Calculated properties

Sn<sub>3</sub>InAu<sub>10</sub>Co<sub>2</sub> [#8] by PET-OMat-S (machine-learned potential) -> atomic volume 19 Å3/atom
ordered Bi<sub>3</sub>CuSi<sub>0.5</sub>Ge<sub>0.5</sub>Se<sub>7</sub> [#143] by PBEsol -> electron effective mass m* 0.28 mₑ